1. BaMg2AgAu4 (R-3m): DFT (r2SCAN) (remark: metallic, and in good metals electrons carry most of the heat) ratio of bulk to shear moduli (K/G) 3.42, longitudinal sound velocity 2.89 km/s, sound velocity v_T (shear mode) 1.33 km/s, mean acoustic wave velocity 1.50 km/s, Θ_D 158 K, κ_L,min 0.39 W/(m·K)
2. tetragonal VRhGe (No. 129): DFT (r2SCAN) partial DOS of V 3d states at E_F per eV and V atom 0.54, partial DOS of Rh 4d states at E_F per eV and Rh atom 0.26, partial DOS of Ge 4s states at E_F per eV and Ge atom 0.005, partial DOS of Ge 4p states at E_F per eV and Ge atom 0.070
3. CsZr2(PO4)3 (R-3c): DFT (r2SCAN) energy offset between the first and second valence bands 0.00 eV
4. Zr2GaC (R-3m): DFT (r2SCAN) perceptual lightness L* 75, CIELAB a* (+ red, − green) 0.00, yellowness (b*) 0.00, C* 0.00
5. orthorhombic TiMo5 (No. 65): DFT (r2SCAN) bulk elastic modulus 243 GPa
6. BaNi3(CO3)4 (R32): r2SCAN+U shifted to the HSE06 gap lowest photon energy with direct absorption coefficient α_dir ≥ 1 μm⁻¹ 5.02 eV, calculated blueshift of the absorption onset from the bandgap 0.12 eV, lowest photon energy with direct absorption coefficient α_dir ≥ 10 μm⁻¹ 5.34 eV, linear absorption coefficient (direct transitions, 589 nm) 0.00 per μm, maximum theoretical PV efficiency for a 0.5-micrometer-thick absorber (direct absorption only) 0.0 %
7. Y2AlSnC (P4/mmm), 119Sn Mössbauer spectrum: DFT (r2SCAN) isomer shift (IS) at the Sn site relative to CaSnO3 or SnO2 1.85 mm/s, electric quadrupole splitting at the tin nucleus 1.06 mm/s, electric field gradient V_zz at Sn -12.8 ×10²¹ V/m², quadrupole asymmetry parameter for tin 0.00
8. monoclinic Pd6PtCu5 (No. 10): DFT (r2SCAN) imaginary part of the interband dielectric function at 0.5 eV 122, imaginary part of the interband dielectric function at 0.75 eV 60, imaginary part of the interband dielectric function at 1 eV 43, imaginary part of the interband dielectric function at 1.25 eV 33, imaginary part of the interband dielectric function at 1.5 eV 26, imaginary part of the interband dielectric function at 2 eV 17